Computed values

Formula  Space group  System  Functional  Remark  Result
monoclinic NaAgFe₂S₄  P2₁  -  r²SCAN  -  V/N 21 Å^3/atom
Ga2O3  Pbcn  (001) surface  r²SCAN  -  surface energy σ 1.4 J/m2
orthorhombic Ti₃BO  Pnma  -  PBEsol  -  modulus of rigidity 134 GPa; E 332 GPa
monoclinic Y₂VTe₅  C2/m  -  r2SCAN+rVV10  -  ρ 5.54 g cm⁻³; decomposition energy ΔE_d (compound minus competing phases) 185 meV per atom; atomization energy per atom 4.34 eV/atom; D(E_F) 0.40 per eV per atom
Ba2BeP2  Ibam  -  r²SCAN  -  V/N 27 Å^3/atom
rhombohedral LiMn₃AlO₈  R3̄m  -  HSE06  -  magnetic moment per atom 0.0 μ_B/atom
orthorhombic CaY₂HfSe₆  Imma  -  r²SCAN  -  magnetic moment per atom 0.0 μ_B/atom
Ba2Ca3O5  C2/m  -  r²SCAN  -  ρ 4.80 g cm⁻³; decomposition energy ΔE_d (compound minus competing phases) 34 meV per atom; atomization energy per atom 5.45 eV/atom
LiPbMnTa2S5  P3m1  -  r²SCAN  -  formation energy from the elements -1.2 eV/atom
V6NiSn  Pm-3  -  r²SCAN  -  V/N 14 Å^3/atom
orthorhombic ZrAsF  Pnma  -  r2SCAN+rVV10  -  V/N 16 Å^3/atom
orthorhombic Li₂CuVO₄  Pna2₁  -  r2SCANh  -  magnetic moment per atom 0.0 μ_B/atom
rhombohedral BaIn₂Ge₆As₂  R3̄m  (0001) surface plane  r²SCAN  -  work function φ 1.6 eV
TaFe2As3  P63/mmc  -  r2SCAN+rVV10  -  maximum local magnetic moment 2.45 Bohr magnetons; μ_0M 0.00 T; magnitude of the spin polarization at the Fermi level 0.00 %; energy of the lowest non-ferromagnetic order relative to the ferromagnetic state -113 meV per magnetic atom
CdI2-type palladium ditelluride  -  -  r²SCAN  -  D(E_F) 0.473 per eV per atom
monoclinic niobium oxyphosphate  C2/m  -  HSE06  -  calculated minimum direct band gap 4.65 eV
MnFeHfN3  P3m1  -  r²SCAN  -  V/N 12 Å^3/atom
hexagonal LaRu  P6₃/mmc  -  r²SCAN  -  ρ 7.82 g cm⁻³; atomization energy per atom 5.36 eV/atom; D(E_F) 0.465 per eV per atom
rhombohedral Si₂OF₆  R3̄  -  r²SCAN  -  ρ 2.46 g cm⁻³; decomposition energy ΔE_d (compound minus competing phases) 7 meV per atom; atomization energy per atom 5.26 eV/atom
Zn3NiS5  Pmn21  -  r2SCAN+rVV10  -  formation energy from the elements -0.8 eV/atom
tetragonal iron trigallide  P4₂/mnm  -  r²SCAN  -  magnetic moment per atom 0.0 μ_B/atom
rhombohedral CaMn₂Co₅  R3̄m  -  r²SCAN  -  V/N 15 Å^3/atom
FeGeS2  Pnma  -  r2SCAN+rVV10  -  V/N 20 Å^3/atom
trigonal MgV₂Se₄  P3̄m1  -  r2SCAN+rVV10  the magnetic order is undecided  maximum local magnetic moment 1.84 Bohr magnetons; μ_0M 0.00 T; energy of the lowest non-ferromagnetic order relative to the ferromagnetic state 0.0 meV per magnetic atom